First-principles data

Within r2SCAN+rVV10 with HSE06 band edges, B on the W site (B_W) in tungstenite (WS2) [P63/mmc] (atoms exchanged with reservoirs of the pure elements) (remark: not checked against measurements) is found to have a defect formation energy at mid-gap of 5.06 eV and a ground-state defect charge for E_F − E_V = E_g/2 of -1 e. Within r2SCAN+rVV10, polar orthorhombic (Pca21) HfO2 with Te on 12.5% of the cation sites (stress-free, one quasi-random Hf28Te4O64 cell, single domain, axis 1 the long one and 3 along the polarization as counted from fluorite) (remark: not checked against measurements; functionals disagree widely) is found to have a piezo coefficient d33 of -0.6 pm/V and a clamped-film piezoelectric coefficient d33,f along c of -2.12 pm/V. Within RPBE-D3//r2SCAN+rVV10, NH3 adsorbed on hydroxylated m-HfO2(001), 7.6 bridging OH nm⁻² (not dissociated, surface concentration 0.95E14 cm-2) (remark: not checked against measurements) is found to have an E_ads (negative for stable adsorption) of -0.98 eV. The band of the symmetric N-C stretch of CH3 bonded to N (mixed with the rock of CH3 bonded to N; one mode per cell) at the reacting site after the step SiMe3(NMe2) → SiMe3* + NMe2* on pristine (0001) facet of alpha-Al2O3 (in-plane cell area of 1.4 nm²) was studied in PBEsol (remark: such values missed their lab check in r2SCAN+rVV10; the product may have lower forms), where its harmonic normal-mode frequency equals 987 cm^-1. Within a collision-limit estimate on PBE0-D3(BJ), the gas-phase reaction SnMe(NMe2)3 → Sn(NMe2)3 + Me (remark: not checked against measurements) is found to have a maximum possible log10 k∞ at 200 °C, k∞ in s⁻¹ of -9.2, a maximum possible log10 k∞ at 300 °C, k∞ in s⁻¹ of -4.4 and a maximum possible log10 k∞ at 400 °C, k∞ in s⁻¹ of -1.0. B11 TiAu [P4/nmm] (r2SCAN-relaxed structure) was studied in HSE06, where its ρ₀λ product along a (constant mean free path approximation) equals 11.0 ×10⁻¹⁶ Ω m², its product of bulk resistivity and electron mean free path for current along c, with constant mean free path equals 29.3 ×10⁻¹⁶ Ω m² and its ratio λ/⟨σ⟩ of mean free path to direction-averaged conductivity (constant λ) equals 13.9 ×10⁻¹⁶ Ω m². Within r2SCAN ΔSCF on r2SCAN+rVV10 geometries, a surface N atom (bonded to 2 H and Si, and to Zr of the adsorbate; donating an H bond to N; level with the adsorbate-free surface's top heavy atom; one of 3 alike) beside the adsorbed product of the step N-H* + ZrCl4 → N-ZrCl3* + HCl on β-Si3N4 (0001) with surface densities of 6.0 nm⁻² for NH2 and 6.0 nm⁻² for NH (0.67 nm⁻² coverage) (remark: its lab check passed, but had no case like this; the product may have lower forms) is found to have an E_B(N 1s) (adsorbate-free surface E_vac = 0, calibrated to one experimental line) of 402.17 eV, a N 1s CLS relative to the substrate component of 1.75 eV, a N 1s XPS shift due to initial-state effects, measured from the substrate's own peak of 1.12 eV and a final-state contribution to the N 1s core-level shift relative to the substrate peak of 0.63 eV. Within r2SCAN+rVV10, one Li atom on free-standing pristine monolayer 1H-WSe2, at 4% biaxial tension (at the transition state for passing through) is found to have a sheet deformation energy of 1.91 eV.